Computed values

compound, space group, system, method, remark, substitution energy [eV]
CdGa4O7, "C2/c, #15", "Si on the Ga site (site 2 of 2), 1 in 8", r2SCAN+rVV10, -, -1.3
Pt5SnSb, P4/mmm, "In substituting for Sb, 1 in 4", PET-OMat-S (machine-learned potential), -, 0.1
ordered Mg0.125Cd0.875Te, "Cm, #8", "S on the Te site (site 3 of 8), 1 in 24", HSE, doubtful: it includes the strain energy of another functional's geometry, -0.1
V3Co, Pm-3n, "Ca substituting for V, 1 in 24", PET-MAD-S 1.6 (machine-learned potential), -, 4.7
CdCN2 (cadmium cyanamide), "R-3m, #166", "Fe on the Cd site, 1 in 13", r2SCAN+rVV10, "doubtful: the run may have ended in a false, metastable or unconverged electronic or spin state", 0.7
L12 TiCo3, "Pm-3m, #221", "Ta on the Ti site, 1 in 8", OFR2, doubtful: it includes the strain energy of another functional's geometry, 0.2
LuPdAs, "P31m, #157", "Ni on the Pd site, 1 in 9", r2SCAN+rVV10, -, 0.7
In5GaSe6, P3m1, "Pb substituting for In (site 2 of 5), 1 in 20", HSE06+D3(BJ), doubtful: it includes the strain energy of another functional's geometry, 1.7